Computed values

gaseous GeH2(NHMe2), name: (dimethylamine)dihydridogermanium
functional: binary-encounter-Bethe (BEB) theory on Hartree-Fock orbitals with an ωB97M-V threshold
remark: not checked against measurements
total cross section for ionization by electron impact at 50 eV: 12.5 Å²
total cross section for ionization by electron impact at 70 eV: 12.8 Å²
total cross section for ionization by electron impact at 100 eV: 12.1 Å²
total cross section for ionization by electron impact at 200 eV: 9.24 Å²
total cross section for ionization by electron impact at 500 eV: 5.27 Å²
total cross section for ionization by electron impact at 1000 eV: 3.16 Å²

gaseous Mo(NtBu)2(NMe2)2, name: bis(tert-butylimido)bis(dimethylamido)molybdenum
functional: binary-encounter-Bethe (BEB) theory on Hartree-Fock orbitals with an ωB97M-V threshold
remark: not checked against measurements; Hartree-Fock's electronic state may differ from DFT's
total cross section for ionization by electron impact at 50 eV: 41.8 Å²
total cross section for ionization by electron impact at 70 eV: 44.7 Å²
total cross section for ionization by electron impact at 100 eV: 43.8 Å²
total cross section for ionization by electron impact at 200 eV: 35.0 Å²
total cross section for ionization by electron impact at 500 eV: 20.6 Å²
total cross section for ionization by electron impact at 1000 eV: 12.5 Å²

gaseous HfCpF, name: (cyclopentadienyl)fluorohafnium
functional: binary-encounter-Bethe (BEB) theory on Hartree-Fock orbitals with an ωB97M-V threshold
remark: not checked against measurements; its ionization threshold is unsure; Hartree-Fock's electronic state may differ from DFT's; spin-contaminated
total cross section for ionization by electron impact at 50 eV: 15.3 Å²
total cross section for ionization by electron impact at 70 eV: 16.1 Å²
total cross section for ionization by electron impact at 100 eV: 15.7 Å²
total cross section for ionization by electron impact at 200 eV: 12.5 Å²
total cross section for ionization by electron impact at 500 eV: 7.44 Å²
total cross section for ionization by electron impact at 1000 eV: 4.54 Å²

gaseous Ni(CO)3(NMe3), name: tricarbonyl(trimethylamine)nickel
functional: binary-encounter-Bethe (BEB) theory on Hartree-Fock orbitals with an ωB97M-V threshold
remark: not checked against measurements; its ionization threshold is unsure; Hartree-Fock's electronic state may differ from DFT's
total cross section for ionization by electron impact at 50 eV: 17.6 Å²
total cross section for ionization by electron impact at 70 eV: 19.9 Å²
total cross section for ionization by electron impact at 100 eV: 20.6 Å²
total cross section for ionization by electron impact at 200 eV: 17.9 Å²
total cross section for ionization by electron impact at 500 eV: 11.5 Å²
total cross section for ionization by electron impact at 1000 eV: 7.25 Å²

gaseous Ru(C6H6)2, name: bis(benzene)ruthenium
functional: binary-encounter-Bethe (BEB) theory on Hartree-Fock orbitals with an ωB97M-V threshold
remark: not checked against measurements; Hartree-Fock's electronic state may differ from DFT's
total cross section for ionization by electron impact at 50 eV: 30.8 Å²
total cross section for ionization by electron impact at 70 eV: 32.4 Å²
total cross section for ionization by electron impact at 100 eV: 31.5 Å²
total cross section for ionization by electron impact at 200 eV: 25.0 Å²
total cross section for ionization by electron impact at 500 eV: 14.7 Å²
total cross section for ionization by electron impact at 1000 eV: 8.92 Å²

gaseous Co(acac), name: (acetylacetonato)cobalt
functional: binary-encounter-Bethe (BEB) theory on Hartree-Fock orbitals with an ωB97M-V threshold
remark: not checked against measurements; Hartree-Fock's electronic state may differ from DFT's
total cross section for ionization by electron impact at 50 eV: 14.3 Å²
total cross section for ionization by electron impact at 70 eV: 15.6 Å²
total cross section for ionization by electron impact at 100 eV: 15.7 Å²
total cross section for ionization by electron impact at 200 eV: 13.3 Å²
total cross section for ionization by electron impact at 500 eV: 8.30 Å²
total cross section for ionization by electron impact at 1000 eV: 5.18 Å²

gaseous Al(vinyl)Cl, name: chloro(vinyl)aluminium
functional: binary-encounter-Bethe (BEB) theory on Hartree-Fock orbitals with an ωB97M-V threshold
remark: not checked against measurements
total cross section for ionization by electron impact at 50 eV: 11.0 Å²
total cross section for ionization by electron impact at 70 eV: 11.2 Å²
total cross section for ionization by electron impact at 100 eV: 10.6 Å²
total cross section for ionization by electron impact at 200 eV: 8.05 Å²
total cross section for ionization by electron impact at 500 eV: 4.56 Å²
total cross section for ionization by electron impact at 1000 eV: 2.73 Å²

gaseous W(CO)4(NCMe), name: (acetonitrile)tetracarbonyltungsten
functional: binary-encounter-Bethe (BEB) theory on Hartree-Fock orbitals with an ωB97M-V threshold
remark: not checked against measurements; its ionization threshold is unsure; Hartree-Fock's electronic state may differ from DFT's
total cross section for ionization by electron impact at 50 eV: 21.1 Å²
total cross section for ionization by electron impact at 70 eV: 22.8 Å²
total cross section for ionization by electron impact at 100 eV: 22.7 Å²
total cross section for ionization by electron impact at 200 eV: 18.7 Å²
total cross section for ionization by electron impact at 500 eV: 11.4 Å²
total cross section for ionization by electron impact at 1000 eV: 6.99 Å²

gaseous Rh(acac)(C2H4)2, name: (acetylacetonato)bis(ethylene)rhodium
functional: binary-encounter-Bethe (BEB) theory on Hartree-Fock orbitals with an ωB97M-V threshold
remark: not checked against measurements; Hartree-Fock's electronic state may differ from DFT's
total cross section for ionization by electron impact at 50 eV: 27.9 Å²
total cross section for ionization by electron impact at 70 eV: 30.0 Å²
total cross section for ionization by electron impact at 100 eV: 29.7 Å²
total cross section for ionization by electron impact at 200 eV: 24.2 Å²
total cross section for ionization by electron impact at 500 eV: 14.5 Å²
total cross section for ionization by electron impact at 1000 eV: 8.85 Å²

gaseous BMeCl, name: chloro(methyl)boron
functional: binary-encounter-Bethe (BEB) theory on Hartree-Fock orbitals with an ωB97M-V threshold
remark: not checked against measurements
total cross section for ionization by electron impact at 50 eV: 7.67 Å²
total cross section for ionization by electron impact at 70 eV: 8.02 Å²
total cross section for ionization by electron impact at 100 eV: 7.70 Å²
total cross section for ionization by electron impact at 200 eV: 5.96 Å²
total cross section for ionization by electron impact at 500 eV: 3.43 Å²
total cross section for ionization by electron impact at 1000 eV: 2.06 Å²

gaseous SnCl, name: tin monochloride
functional: binary-encounter-Bethe (BEB) theory on Hartree-Fock orbitals with an ωB97M-V threshold
remark: not checked against measurements
total cross section for ionization by electron impact at 50 eV: 8.01 Å²
total cross section for ionization by electron impact at 70 eV: 7.85 Å²
total cross section for ionization by electron impact at 100 eV: 7.15 Å²
total cross section for ionization by electron impact at 200 eV: 5.18 Å²
total cross section for ionization by electron impact at 500 eV: 2.83 Å²
total cross section for ionization by electron impact at 1000 eV: 1.67 Å²

gaseous BMe(NMe2)2, name: bis(dimethylamino)(methyl)borane
functional: binary-encounter-Bethe (BEB) theory on Hartree-Fock orbitals with an ωB97M-V threshold
remark: not checked against measurements
total cross section for ionization by electron impact at 50 eV: 18.8 Å²
total cross section for ionization by electron impact at 70 eV: 20.1 Å²
total cross section for ionization by electron impact at 100 eV: 19.7 Å²
total cross section for ionization by electron impact at 200 eV: 15.7 Å²
total cross section for ionization by electron impact at 500 eV: 9.22 Å²
total cross section for ionization by electron impact at 1000 eV: 5.59 Å²

gaseous Re(OH), name: hydroxorhenium
functional: binary-encounter-Bethe (BEB) theory on Hartree-Fock orbitals with an ωB97M-V threshold
remark: not checked against measurements; Hartree-Fock's electronic state may differ from DFT's
total cross section for ionization by electron impact at 50 eV: 6.88 Å²
total cross section for ionization by electron impact at 70 eV: 7.13 Å²
total cross section for ionization by electron impact at 100 eV: 6.92 Å²
total cross section for ionization by electron impact at 200 eV: 5.58 Å²
total cross section for ionization by electron impact at 500 eV: 3.35 Å²
total cross section for ionization by electron impact at 1000 eV: 2.06 Å²

gaseous W(CO)3(NH3), name: amminetricarbonyltungsten
functional: binary-encounter-Bethe (BEB) theory on Hartree-Fock orbitals with an ωB97M-V threshold
remark: not checked against measurements; Hartree-Fock's electronic state may differ from DFT's
total cross section for ionization by electron impact at 50 eV: 16.8 Å²
total cross section for ionization by electron impact at 70 eV: 17.9 Å²
total cross section for ionization by electron impact at 100 eV: 17.7 Å²
total cross section for ionization by electron impact at 200 eV: 14.5 Å²
total cross section for ionization by electron impact at 500 eV: 8.74 Å²
total cross section for ionization by electron impact at 1000 eV: 5.36 Å²

gaseous Ta(NtBu)(NEt2), name: (tert-butylimido)(diethylamido)tantalum
functional: binary-encounter-Bethe (BEB) theory on Hartree-Fock orbitals with an ωB97M-V threshold
remark: not checked against measurements; Hartree-Fock's electronic state may differ from DFT's
total cross section for ionization by electron impact at 50 eV: 28.9 Å²
total cross section for ionization by electron impact at 70 eV: 30.4 Å²
total cross section for ionization by electron impact at 100 eV: 29.5 Å²
total cross section for ionization by electron impact at 200 eV: 23.3 Å²
total cross section for ionization by electron impact at 500 eV: 13.7 Å²
total cross section for ionization by electron impact at 1000 eV: 8.27 Å²

gaseous IrH(chd), name: (1,3-cyclohexadiene)hydridoiridium
functional: binary-encounter-Bethe (BEB) theory on Hartree-Fock orbitals with an ωB97M-V threshold
remark: not checked against measurements; Hartree-Fock's electronic state may differ from DFT's
total cross section for ionization by electron impact at 50 eV: 19.9 Å²
total cross section for ionization by electron impact at 70 eV: 20.9 Å²
total cross section for ionization by electron impact at 100 eV: 20.2 Å²
total cross section for ionization by electron impact at 200 eV: 16.0 Å²
total cross section for ionization by electron impact at 500 eV: 9.40 Å²
total cross section for ionization by electron impact at 1000 eV: 5.70 Å²

gaseous AlMe(NH2), name: amido(methyl)aluminium
functional: binary-encounter-Bethe (BEB) theory on Hartree-Fock orbitals with an ωB97M-V threshold
remark: not checked against measurements
total cross section for ionization by electron impact at 50 eV: 8.86 Å²
total cross section for ionization by electron impact at 70 eV: 9.06 Å²
total cross section for ionization by electron impact at 100 eV: 8.57 Å²
total cross section for ionization by electron impact at 200 eV: 6.54 Å²
total cross section for ionization by electron impact at 500 eV: 3.73 Å²
total cross section for ionization by electron impact at 1000 eV: 2.24 Å²

gaseous Sb(SiMe3)2, name: bis(trimethylsilyl)antimony
functional: binary-encounter-Bethe (BEB) theory on Hartree-Fock orbitals with an ωB97M-V threshold
remark: not checked against measurements
total cross section for ionization by electron impact at 50 eV: 28.6 Å²
total cross section for ionization by electron impact at 70 eV: 29.3 Å²
total cross section for ionization by electron impact at 100 eV: 27.6 Å²
total cross section for ionization by electron impact at 200 eV: 21.0 Å²
total cross section for ionization by electron impact at 500 eV: 11.9 Å²
total cross section for ionization by electron impact at 1000 eV: 7.09 Å²

gaseous Ir(NH2)3, name: triamidoiridium
functional: binary-encounter-Bethe (BEB) theory on Hartree-Fock orbitals with an ωB97M-V threshold
remark: not checked against measurements; Hartree-Fock's electronic state may differ from DFT's
total cross section for ionization by electron impact at 50 eV: 13.5 Å²
total cross section for ionization by electron impact at 70 eV: 14.3 Å²
total cross section for ionization by electron impact at 100 eV: 14.0 Å²
total cross section for ionization by electron impact at 200 eV: 11.3 Å²
total cross section for ionization by electron impact at 500 eV: 6.74 Å²
total cross section for ionization by electron impact at 1000 eV: 4.11 Å²

gaseous ZrCl(OEt), name: chloro(ethoxo)zirconium
functional: binary-encounter-Bethe (BEB) theory on Hartree-Fock orbitals with an ωB97M-V threshold
remark: not checked against measurements; its ionization threshold is unsure; Hartree-Fock's electronic state may differ from DFT's; a ground state's spin is unsure
total cross section for ionization by electron impact at 50 eV: 14.1 Å²
total cross section for ionization by electron impact at 70 eV: 14.8 Å²
total cross section for ionization by electron impact at 100 eV: 14.3 Å²
total cross section for ionization by electron impact at 200 eV: 11.3 Å²
total cross section for ionization by electron impact at 500 eV: 6.65 Å²
total cross section for ionization by electron impact at 1000 eV: 4.03 Å²

gaseous HfMeF2, name: difluoro(methyl)hafnium
functional: binary-encounter-Bethe (BEB) theory on Hartree-Fock orbitals with an ωB97M-V threshold
remark: not checked against measurements; Hartree-Fock's electronic state may differ from DFT's
total cross section for ionization by electron impact at 50 eV: 7.91 Å²
total cross section for ionization by electron impact at 70 eV: 8.65 Å²
total cross section for ionization by electron impact at 100 eV: 8.72 Å²
total cross section for ionization by electron impact at 200 eV: 7.35 Å²
total cross section for ionization by electron impact at 500 eV: 4.57 Å²
total cross section for ionization by electron impact at 1000 eV: 2.84 Å²

gaseous BEt2, name: diethylboron
functional: binary-encounter-Bethe (BEB) theory on Hartree-Fock orbitals with an ωB97M-V threshold
remark: not checked against measurements
total cross section for ionization by electron impact at 50 eV: 12.7 Å²
total cross section for ionization by electron impact at 70 eV: 13.4 Å²
total cross section for ionization by electron impact at 100 eV: 12.9 Å²
total cross section for ionization by electron impact at 200 eV: 10.1 Å²
total cross section for ionization by electron impact at 500 eV: 5.84 Å²
total cross section for ionization by electron impact at 1000 eV: 3.52 Å²

gaseous Sr(C5Me5)2, name: bis(pentamethylcyclopentadienyl)strontium
functional: binary-encounter-Bethe (BEB) theory on Hartree-Fock orbitals with an ωB97M-V threshold
remark: not checked against measurements
total cross section for ionization by electron impact at 50 eV: 50.0 Å²
total cross section for ionization by electron impact at 70 eV: 52.3 Å²
total cross section for ionization by electron impact at 100 eV: 50.5 Å²
total cross section for ionization by electron impact at 200 eV: 39.5 Å²
total cross section for ionization by electron impact at 500 eV: 22.9 Å²
total cross section for ionization by electron impact at 1000 eV: 13.8 Å²

gaseous GaMe(OMe), name: methoxo(methyl)gallium
functional: binary-encounter-Bethe (BEB) theory on Hartree-Fock orbitals with an ωB97M-V threshold
remark: not checked against measurements
total cross section for ionization by electron impact at 50 eV: 9.65 Å²
total cross section for ionization by electron impact at 70 eV: 10.3 Å²
total cross section for ionization by electron impact at 100 eV: 10.2 Å²
total cross section for ionization by electron impact at 200 eV: 8.38 Å²
total cross section for ionization by electron impact at 500 eV: 5.16 Å²
total cross section for ionization by electron impact at 1000 eV: 3.23 Å²